First-principles data

Calculations on PuHCl5 (C2/c) with r²SCAN+rVV10 shifted to the HSE06 gap yield a b-axis refractive index at 589 nm of 1.87, a refractive index (589 nm, 25° from c) of 1.96 and a refractive index at 589 nm for light polarized at 53° to a of 2.16.
Calculations on rubidium lead trichloride (R-3) with r²SCAN+rVV10 shifted to the HSE06 gap yield a refractive index at 589 nm (E ⊥ c) of 1.82 and a refractive index at 589 nm for light polarized along c of 1.80.
With r²SCAN shifted to the HSE06 gap, we obtain for Na2MnGe2S6 (Cc) a refractive index at 589 nm for light polarized at 37° to a of 2.18, a refractive index (589 nm, 47° from c) of 2.23 and a b-axis refractive index at 589 nm of 2.24.
Calculations on F5 Fr1 (C2/c) with r²SCAN shifted to the HSE06 gap yield a refractive index at 589 nm for light polarized at 12° to a of 1.45, a b-axis refractive index at 589 nm of 1.77 and a refractive index (589 nm, 30° from c) of 3.48.
With r²SCAN+rVV10 shifted to the HSE06 gap, we obtain for C18H12N2S2 (C2) a refractive index at 589 nm for light polarized at 53° to a of 1.87, a b-axis refractive index at 589 nm of 2.00 and a refractive index (589 nm, 28° from c) of 2.03.
With r²SCAN shifted to the HSE06 gap, we obtain for O3 Rb2 Th1 (C2/m) a n(589 nm, E ⊥ ab) of 1.80, a b-axis refractive index at 589 nm of 1.84 and a refractive index along the a axis at 589 nm of 1.85.
With r²SCAN+rVV10 shifted to the HSE06 gap, we obtain for C6H18Cl2N18NiO4 (P3) a refractive index at 589 nm (E ⊥ c) of 1.67 and a refractive index at 589 nm for light polarized along c of 1.73.
Calculations on BaCuBSe3 (C2/m) with r²SCAN+rVV10 shifted to the HSE06 gap yield a refractive index (589 nm, 13° from c) of 2.45, a b-axis refractive index at 589 nm of 2.88 and a refractive index at 589 nm for light polarized at 14° to a of 2.86.
With r²SCAN+U shifted to the HSE06 gap, we obtain for Li1 Mn1 O7 P2 (C2) a refractive index at 589 nm for light polarized at 23° to a of 1.66, a b-axis refractive index at 589 nm of 1.87 and a refractive index (589 nm, 40° from c) of 1.88.
With r²SCAN shifted to the HSE06 gap, we obtain for Ga2 S1 Se2 (Cc) a refractive index along the a axis at 589 nm of 2.63, a b-axis refractive index at 589 nm of 2.64 and a n(589 nm, E ⊥ ab) of 2.67.
With r²SCAN+rVV10 shifted to the HSE06 gap, we obtain for Pb2CdO2I2 (C2/m) a refractive index (589 nm, 47° from c) of 2.44, a b-axis refractive index at 589 nm of 2.54 and a refractive index at 589 nm for light polarized at 14° to a of 2.62.
With r²SCAN+rVV10 shifted to the HSE06 gap, we obtain for Rb1 S2 Se1 Ti1 (P-1) a principal refractive index at 589 nm approximately along b* of 2.48, a refractive index (589 nm, 6° from c) of 2.98 and a refractive index at 589 nm for light polarized at 22° to a of 3.66.
With r²SCAN shifted to the HSE06 gap, we obtain for NaPaOS2 (Cmcm) a refractive index along the a axis at 589 nm of 2.98, a b-axis refractive index at 589 nm of 2.40 and a refractive index at 589 nm for light polarized along c of 3.50.
With r²SCAN shifted to the HSE06 gap+SOC, we obtain for Br4 Pb1 Rb2 (Pbam) a refractive index along the a axis at 589 nm of 1.91, a b-axis refractive index at 589 nm of 1.96 and a refractive index at 589 nm for light polarized along c of 1.97.
Calculations on Li6 Ni1 O4 (Pmmn) with r²SCAN+U shifted to the HSE06 gap yield a refractive index along the a axis at 589 nm of 1.74, a b-axis refractive index at 589 nm of 1.77 and a refractive index at 589 nm for light polarized along c of 1.72.
With r²SCAN shifted to the HSE06 gap, we obtain for Na3 Pd1 Rh3 S8 (R-3m) a refractive index at 589 nm (E ⊥ c) of 4.12 and a refractive index at 589 nm for light polarized along c of 2.80.
Calculations on Cl6 Cs2 Cu1 Ni1 (I4/mmm) with r²SCAN+U+rVV10 shifted to the HSE06 gap yield a refractive index at 589 nm (E ⊥ c) of 2.28 and a refractive index at 589 nm for light polarized along c of 1.92.
With r²SCAN+rVV10 shifted to the HSE06 gap, we obtain for Ba2 Mg1 Sn1 Te5 (Cmc2_1) a refractive index along the a axis at 589 nm of 2.98, a b-axis refractive index at 589 nm of 2.75 and a refractive index at 589 nm for light polarized along c of 3.16.
With r²SCAN shifted to the HSE06 gap, we obtain for Na5PaO5 (C2/m) a b-axis refractive index at 589 nm of 1.73, a refractive index along the a axis at 589 nm of 1.76 and a n(589 nm, E ⊥ ab) of 1.77.
Calculations on C16H11ClO2 (P-1) with r²SCAN+rVV10 shifted to the HSE06 gap yield a principal refractive index at 589 nm (41° from b) of 1.77, a refractive index at 589 nm for light polarized at 4° to a of 1.87 and a refractive index (589 nm, 47° from c) of 2.14.
With r²SCAN+rVV10 shifted to the HSE06 gap, we obtain for Mg4 Se6 Sn1 (Cc) a refractive index (589 nm, 30° from c) of 2.44, a refractive index at 589 nm for light polarized at 12° to a of 2.48 and a b-axis refractive index at 589 nm of 2.63.
With r²SCAN+rVV10 shifted to the HSE06 gap, we obtain for CaTb2Te4 (P2/m) a refractive index (589 nm, 30° from c) of 3.05, a b-axis refractive index at 589 nm of 3.30 and a refractive index at 589 nm for light polarized at 12° to a of 3.47.
Calculations on Gd1 H1 O1 S1 (P2_1/m) with r²SCAN shifted to the HSE06 gap yield a n(589 nm, E ⊥ ab) of 2.12, a b-axis refractive index at 589 nm of 2.16 and a refractive index along the a axis at 589 nm of 2.34.
Calculations on Al2 Se5 (I4/m) with r²SCAN+rVV10 shifted to the HSE06 gap yield a refractive index at 589 nm (E ⊥ c) of 3.96 and a refractive index at 589 nm for light polarized along c of 2.56.